Compound & Case & Theory & Remark & log10 of the uptake rate on TiSi₂(001) over that on HfO₂ at 250 °C \\
\hline
bare C54-TiSi₂(001) vs. a-HfO₂ (6.7 OH/nm²) & initial uptake of MoO2Cl2 after the inhibitor pyridine (100 Pa; a full layer wherever it stays), precursor at 10 Pa & transition-state theory on optB88-vdW//r2SCAN+rVV10 (no better than guessing on published processes) & r2SCAN+rVV10 missed its lab check on sticking probabilities; first steps on ideal surfaces, not a film's selectivity; one patch of a glass that a learned potential made; the slab has a lower form; this approach missed its lab check on selectivity; uptake on TiSi2(001) is rough & -0.3 \\